SnGe3Si2N8 (Pm), neutral Sn-on-Si antisite (site 2 of 2), 28-atom cell, from the pure elements
functional: PBE+D3(BJ)
remark: doubtful: it includes the strain energy of another functional's geometry
defect formation enthalpy ΔH_f: 4.40 eV

ordered GeSe0.75Te0.25 (Cmc2_1), nanosheet, 1-layer-thick film
functional: rev-vdW-DF2
ionisation energy: 4.59 eV

HfPdSi (Pnma), Ge substituting for Si, 1 in 8
functional: DFT (PBEsol)
substitution energy E_sub: 0.39 eV

Al6PAs5 (P3m1), neutral vacant As site (site 4 of 5), periodic cell with 48 atoms
functional: DFT (PBEsol)
remark: doubtful: the moment doesn't fit the electron count, so bands are partly filled on this k-mesh
computed ε(lowest unoccupied) − ε(highest occupied): 0.000 eV

Au2In3Sn(10-11) surface (R-3m), film 4.0 angstroms in thickness
functional: DFT (PBEsol)
specific surface energy: 0.73 J/m^2

Hf3Ti3C2N4 (Cm), Zr replacing Ti (next to 1 C and 5 N), 1 out of 9
functional: SevenNet-0 (machine-learned potential)
substitution energy E_sub: 0.33 eV

Hf2ZrTiO8 (Pm), neutral vacant Hf site (site 1 of 2), periodic cell with 24 atoms
functional: DFT (PBEsol)
maximum local spin moment: 0.701 μ_B

TaTe4 (tantalum tetratelluride) (P4/mcc), (100)-oriented surface, film 6.6 angstroms in thickness
functional: r2SCAN meta-GGA
workfunction: 4.64 eV

Ga4AlP3As2 (Cm), neutral P on the As site, periodic cell with 30 atoms
functional: HSE06@PBE
computed largest gap near E_F: 1.933 eV
computed ε(lowest unoccupied) − ε(highest occupied): 1.933 eV

SnSi2CGe2 (P3m1)
functional: LAK
remark: doubtful: it includes the strain energy of another functional's geometry
E_form: 0.48 eV atom⁻¹

ordered GaSe0.5S0.5 (P-6m2), P replacing S, with 25% phosphorus
functional: LDA (VWN)
computed ε(lowest unoccupied) − ε(highest occupied): 0.000 eV

AgCuSn (I4/mmm), (001) surface, 6.4 Å film
functional: DFT (PBEsol)
workfunction: 4.04 eV

Hf7ZrCN7 (P1), neutral vacant N site (site 6 of 7), periodic cell with 32 atoms
functional: r2SCAN meta-GGA
average DOS within approximately ±0.4 eV of the Fermi level: 0.239 states/eV per atom

WMoSeTe3 (P3m1), Br replacing Te (site 1 of 3), 1 out of 12
functional: MACE-MPA-0 (machine-learned potential)
remark: doubtful: it includes the strain energy of another functional's geometry
substitution energy E_sub: -0.13 eV

chalcopyrite copper gallium diselenide(110) surface, film 8.0 angstroms in thickness
functional: PET-OMat-S (machine-learned potential)
specific surface energy: 0.33 J/m^2

ordered In0.5Al1.5O3 (R3)
functional: DFT (PBE)
computed E_g: 3.52 eV

TiW2(11-20) surface (P-3m1), film 11.1 angstroms in thickness
functional: PW91
workfunction: 4.64 eV

FeS (iron(II) sulfide), Li replacing Fe in a sheet, with 12.5% lithium
functional: r2SCAN meta-GGA
average DOS within approximately ±0.4 eV of the Fermi level: 0.542 states/eV per atom

orthorhombic cadmium stannate(010) surface, film 10.0 angstroms in thickness
functional: DFT (PBEsol)
ionisation energy: 5.96 eV

MgCdZnO3 (P3m1), neutral Zn vacancy, 24-atom cell
functional: DFT (PBEsol)
total magnetic moment per cell: 2 μ_B
maximum local spin moment: 0.285 μ_B

Zr3CN2 (I4/mmm)
functional: PET-OMat-S (machine-learned potential)
E_form: -1.55 eV atom⁻¹

CrAu4 (I4/m)
functional: PW91
magnetic moment per atom: 0.76 Bohr magnetons per atom

LiRuIn2 (Fm-3m), Ge replacing In, 1 out of 16
functional: DFT (PBE)
lattice constant a: 6.499 Å
⟨d_NN⟩ (dopant site, 8-fold coordination): 2.674 Å
atomic volume change ΔΩ/Ω_0: -1.166 %

Y2BNBr2, P replacing N in a sheet, 1 out of 4
functional: DFT (PBE)
average DOS within approximately ±0.4 eV of the Fermi level: 0.220 states/eV per atom

V3As2Se3 (P-62m), Te replacing As, 1 out of 6
functional: DFT (PBEsol)
remark: not the ground state
substitution energy E_sub: 0.25 eV

MnPSe3 (manganese phosphorus triselenide), nanosheet
functional: PW91
remark: not the ground state
average DOS within approximately ±0.4 eV of the Fermi level: 0.211 states/eV per atom
spin polarisation of the electronic states near the Fermi level: 22.23 %
maximum local spin moment: 4.171 μ_B

HfTaSi2 (P4/mmm), neutral Hf vacancy, 32-atom cell, from the pure elements
functional: r2SCAN meta-GGA
defect formation enthalpy ΔH_f: 3.04 eV

BP (boron phosphide), slab model of the (110) surface, around 10 angstroms thick, outermost phosphorus swapped out for antimony
functional: DFT (PBE)
workfunction: 3.98 eV

sillimanite (Al2SiO5), neutral He at an interstitial site, 32-atom supercell, referenced to the pure elements
functional: r2SCAN meta-GGA
defect formation enthalpy ΔH_f: 0.98 eV

Heusler Ni2MnSn (Fm-3m)
functional: DFT (PBE)
lattice constant a: 6.050 Å
crystal density: 8.728 g cm⁻³
mean NN distance: 2.620 Å
shortest nearest-neighbor distance: 2.620 Å
measured: a = 6.048 Å (L2_1 (Heusler))

γ-tellurium dioxide(010) surface, film 7.7 angstroms in thickness
functional: DFT (PBEsol)
conduction band minimum below the vacuum level: 2.96 eV

orthorhombic magnesium silicon nitride(010) surface, film 12.9 angstroms in thickness
functional: PBE0@PBE
ionisation energy: 6.80 eV